DFT results

r²SCAN+rVV10 run on dried amorphous SiO2, with strained, exposed Si and 1.4 free OH per nm², C atom (in C3H9HfO3; bonded to 3 H and O; C-O 1.45 Å) of reacted Hf(OMe)4 (split into C3H9HfO3 (on O and Si) and CH3O (on Si)), coverage 0.69 per nm² (remark: one small patch, and a learned potential made the glass; the surface is metastable, as it has a lower form; other products may be lower) finished: bond distance R(C–H) = 1.09 angstrom, height relative to the topmost heavy atom of the surface before adsorption = 1.2 angstrom